We ran r²SCAN+rVV10 on La4Fe4Si3Ge5 (Cm) (remark: doubtful: it includes the strain energy of another functional's geometry) and found that its formation energy referenced to the P21/m phases of LaFeSi2 and LaFeGe2 is -10.55 meV atom⁻¹.